Within RPBE//r²SCAN+rVV10, a neutral As atom on Si's site in 4H-SiC(11$\bar{2}$0) with an adlayer of H (1.07 nm² supercell) (remark: r2SCAN+rVV10 missed its lab check) is found to have a segregation energy, L5 → L1, negative if favored of -0.83 eV, a segregation energy from the fifth atomic layer to the second atomic layer (negative if favourable) of 0.07 eV, an E$_{seg}$ (layer 5 → layer 3), negative if favourable of 0.02 eV, a segregation energy from the fifth atomic layer to the fourth atomic layer (negative if favourable) of 0.00 eV and a segregation energy from the fifth atomic layer to the top atomic layer, with that site's H gone to the gas as ½ H2 (negative if favourable) of -2.56 eV.